According to r²SCAN+rVV10, the reaction Al(PMe3)* + 3 F* → Al vacancy + AlF3(PMe3)(g) at a top Al atom (originally bonded to 6 F) on (011̄2) surface of α-AlF₃ at its hexacoordinate site (A = 1.92 nm² per surface cell) (remark: not checked against measurements; a state may be metastable) has an etch product desorption energy of 5.91 eV.